DFT results

- V_O near the a-SiO2/β-Ga2O3(-201) interface, 3.8 Å from interface 2 on the β-Ga2O3 side, 3-fold Ga-coordinated site: r2SCAN (remark: one site in one model; shallow levels aren't counted) lowest-formation-energy charge state, E_F at VBM of β-Ga2O3 2 e, stable defect charge with Fermi energy at the conduction band bottom of β-Ga2O3 0.00 e
- V_O–N complex near the a-Al2O3/β-Ga2O3(-201) interface, 1.1 Å into β-Ga2O3 from interface 1: TASK (remark: one site in one model; shallow levels aren't counted) lowest-formation-energy charge state, E_F at VBM of β-Ga2O3 1 e, stable defect charge with Fermi energy at the conduction band bottom of β-Ga2O3 -1 e